Calculations on the gas-phase reaction of RhCl(PF3)2 with (CH3)2NNH2 to form Rh(CH3N(CH3)NH)(PF3)2 by proton transfer and HCl elimination with transition-state theory with Eckart tunneling on ωB97M-V//ωB97X-D3(BJ) (remark: this method missed its lab check on rates; overstated, as the saddle lies below the reactants; the pair may be trapped as a complex) yield a log₁₀[k$_{∞}$(100 °C)/(cm³ molec⁻¹ s⁻¹)] of -10.2, a log₁₀[k$_{∞}$(200 °C)/(cm³ molec⁻¹ s⁻¹)] of -11.4, a log₁₀[k$_{∞}$(300 °C)/(cm³ molec⁻¹ s⁻¹)] of -12.2 and a log₁₀[k$_{∞}$(400 °C)/(cm³ molec⁻¹ s⁻¹)] of -12.8. Calculations on a C atom (in C2H5N; bonded to 2 H and N, and to 2 W of the surface) of the adsorbed product of the step NMe2* → MeN=CH2* + H* (earlier: NMe2 is adsorbed alone) on bare W(110) (coverage 0.88 per nm²) with PBEsol ΔSCF on r²SCAN+rVV10 geometries (remark: not checked against measurements; the product may have lower forms) yield a core-level C 1s binding-energy shift (relative to C bonded to 3 H and N in gaseous HNMe2, after adding the adsorbate-free surface's work function) of -1.25 eV. Calculations on one incorporated water molecule, molecular or as an OH pair, in amorphous Ga-Zn-O with atomic ratio Ga:Zn = 1:1 with DD-PBE0 (remark: a learned potential made the glass; not checked against measurements, and a related check on crystals missed) yield a standard deviation over sites neighboring voids of the energy change on splitting the molecule into two hydroxyls of 0.32 eV. Calculations on Mo on Cd's site in zinc-blende CdTe (F-43m) (in the growth that favours it most, with chemical potentials relative to the elements of 0 eV for Mo and -0.52 eV for Cd) with r²SCAN+rVV10 with HSE06 band edges (remark: not checked against measurements) yield a defect formation energy at the valence band maximum (q = +2) of 1.13 eV, a defect formation energy at the valence band maximum (q = +1) of 1.68 eV and a defect formation energy at the valence band maximum (q = -1) of 5.08 eV. With r²SCAN molecular dynamics, we obtain for the recoil ejection of SiI from the surface of H-passivated Si(100)-2×1 (one H on every dimer atom) after H-to-I exchange at an areal density of 6.8 nm⁻² (kick along the outward normal to the group SiI as a whole, which has 3 Si-Si bonds to the surface and whose Si lies 2.45 Å below the highest atom, 1.18 nm² cell at 0 K, one trajectory after a recoil of 27.43 eV, the departing fragment being the kicked atoms with any ligands that hung on them, less any that have broken away) a force opposing the fragment's departure at 67.3 fs of 1.28 eV/Å, a force opposing the fragment's departure at 77.73 fs of 1.08 eV/Å, a force opposing the fragment's departure at 88.36 fs of 0.89 eV/Å, a force opposing the fragment's departure at 134.21 fs of -0.25 eV/Å and a force opposing the fragment's departure at 147.35 fs of -0.23 eV/Å. Calculations on As in an interstitial position in GaAl$_{3}$P$_{4}$ (P$\bar{4}$3m) (alloy with ordered site occupancies) with r²SCAN with HSE06 band edges (remark: a lower state may be missing) yield a zero-phonon line (ZPL) for hole capture at q = -1 of 1.49 eV, a relaxation energy for hole capture in charge state -1 of 0.22 eV and a spectral width of the emission at room temperature (h⁺ capture, initial q = -1) of 0.27 eV. With HSE06 band edges on the r²SCAN+rVV10 line-up, we obtain for a shorted metal-ferroelectric-metal structure of Pca2_1 ZrO$_{2}$(001) with Ti-terminated TiN(111) as top and bottom electrodes (8 cation planes thick, rock-salt TiN strained to fit the film, abrupt single-domain model, polarization counted from cubic fluorite, with 1/2 O added and 1/2 H added for each outermost cation at its top interface, polarized toward the top interface) (remark: this method missed its lab check) an n-type SBH (polarization away from the interface) of 1.28 eV, an electron barrier height for polarization directed toward the interface of 1.09 eV, a hole barrier Φ$_{h}$ at the interface with negative bound polarization charge of 4.31 eV and an E$_{F}$ − E$_{V}$ at the interface that the polarisation points towards of 4.50 eV. Calculations on WO$_{2}$Cl$_{2}$* → WO$_{2}$Cl* + Cl* on O-precovered, Si-terminated tetragonal WSi$_{2}$(112) (12.1 O/nm²) (slab cell with a surface area of 1.24 nm²) with rev-vdW-DF2 (remark: the saddle has no imaginary mode on a rigid slab; the surface itself rearranges; the layer rearranges into a higher form than its reference, and a lower one may exist; may include a further rebuilding of the surface) yield a TS W···Cl distance (bond cleavage) of 3.46 Å, a total net Bader charge of the adsorbed species in the TS geometry of -2.45 e and a ΔE$_{ZPE}$‡ for the forward reaction of 0.00 eV. With LDA on r²SCAN+rVV10 geometries, we obtain for a substrate-free TiO$_{2}$ film (tetragonal rutile, P42/mnm) with (001) orientation and 10 layers of cations (p(2×2), both faces with 2 O replaced by 2 Cl apiece, per 84 Å² cell) (remark: not checked against measurements; these methods wrongly put other TiO2 phases below rutile) an energy with respect to rutile-structured (P42/mnm) bulk and isolated gas-phase HCl and H$_{2}$O at 0 K of 235.8 meV per cation. Calculations on an O atom (bonded to 3 Ga; 3.94 Å from the defect) at an O vacancy with one H 2.9 Å away (charge -1; as H on metal; the missing O was bonded to 3 Ga; the metals nearest to the vacant site are Ga at 1.5 Å, Ga at 1.6 Å, Ga at 2.1 Å, Ga at 3.1 Å and Ga at 3.5 Å) in a-Ga-Zn-O (cation ratio Ga:Zn = 5:1) with HSE06 on r²SCAN geometries (remark: such values missed their lab check; a learned potential made the glass; metals trap two of the electrons) yield a C_Q (e²qQ/h) of ¹⁷O of 6.00 MHz. With harmonic transition-state theory on optB88-vdW//rev-vdW-DF2, we obtain for *CH$_{3}$CH(CH$_{3}$)OH → *CH$_{3}$C(CH$_{3}$)OH + *H on Ru(0001) predosed with fluorine to 11.8 atoms nm⁻² (slab cell with a surface area of 1.02 nm²) (remark: the same calculation in rev-vdW-DF2 missed its lab check on clean surfaces' barriers; the barrier may be too high, as the path starts above the reactants' lowest state; the barrier may be too low, as DFT didn't follow the whole path; may be too fast, as any rise to the separated fragments isn't counted) a base-10 logarithm of the forward reaction rate constant in s⁻¹ at 200 °C of -0.5, a base-10 logarithm of the forward reaction rate constant in s⁻¹ at 300 °C of 1.9 and a base-10 logarithm of the forward reaction rate constant in s⁻¹ at 400 °C of 3.6. Calculations on an O atom (bonded to 1 In, 1 Ga and 1 Zn at 1.86 to 2.09 Å) in amorphous In-Ga-Zn-O (In:Ga:Zn = 1:1:4) (sample 5, generated by quenching, no defect introduced) with r²SCAN with semicore states (remark: such values missed their lab check; a learned potential made the glass) yield a C_Q (e²qQ/h) of ¹⁷O of 3.62 MHz. With ωB97X-D3(BJ), we obtain for the gas-phase protolysis Ni(Me-amd)2 + HCOOH → Ni(Me-amd)(HCOO) + HMe-amd (HMe-amd: N,N'-dimethylacetamidine, Me-amd: N,N'-dimethylacetamidinate) a length of the new hydrogen–nitrogen bond in the second reaction product of 1.00 Å and a H–N Mayer bond order in the second product (new bond) of 0.97. Calculations on an isolated P adatom on the clean (010) surface of NiSi (space group Pnma, shortest axis b) with rev-vdW-DF2 (remark: not checked against measurements; probably depends on the cell's size; the thin slab distorts; the surface is metastable, as it has a lower form) yield an adsorption energy relative to the free atom (negative = bound) of -4.781 eV. Calculations on the etch step HF(g) → F (on 1 Si) + H (on 1 N), with the surface's N-Si parted (HF splitting its H-F bond, starting over Si and N) on bare (10$\bar{1}$0) surface of β-Si$_{3}$N$_{4}$ (A$_{cell}$ = 1.32 nm²) with rev-vdW-DF2//r²SCAN+rVV10 (remark: not checked against measurements) yield a barrier height ΔE‡ above the adsorbed pre-reaction complex of 0.07 eV, an E$_{TS}$ (relative to separated reactants) of -0.53 eV and a reverse activation energy of 1.95 eV. Calculations on InAlP2 (P-4m2) with C on 12.5% of the In sites (1.4×10²¹ cm⁻³) (ordered alloy, periodic array of neutral dopants, at the undoped r2SCAN lattice, site symmetry m, no spin-orbit coupling) with HSE06 on r²SCAN geometries (remark: not checked against measurements; another form is close in energy, and other methods may prefer it) yield a calculated mean energy of the second-lowest majority-spin in-gap impurity band relative to the VBM of 2.11 eV, a calculated lower edge of the second-lowest majority-spin in-gap impurity band relative to the valence band maximum of 1.63 eV, a calculated upper edge of the second-lowest majority-channel impurity band within the gap, above the valence-band edge of 2.26 eV, an occupation of the second majority-spin in-gap impurity band counted up from the lowest of 0.0 %, a C-projected weight of the second-lowest majority-spin impurity band within the bandgap of 11 % and a share of the second-lowest majority-spin intragap impurity band carried by the host atoms adjacent to the C dopant of 25 %.